1. GeLi₂Te₃ in Imm2: MS-B86bl (remark: doubtful: it includes the strain energy of another functional's geometry) ΔEf -0.54 eV/atom
2. ZrIn2Ga in I4/mmm: DFT-r2SCAN ΔEf -0.41 eV/atom
3. CaCu₄Y in F4̄3m: DFT-PBEsol ΔEf -0.11 eV/atom
4. Au₂CdSSe₂SiTe in Cm: DFT-r2SCAN ΔEf -0.28 eV/atom